Within SCAN, ordered Nb0.5Ta0.5N [P-6m2, no. 187] (in the unit cell of HfTaN2) is found to have a calculated E_gap of 0.00 eV. Within MACE-MPA-0 (machine-learned potential), GaAl2BN4 [P3m1, no. 156] is found to have a ΔEf of -0.89 eV/atom.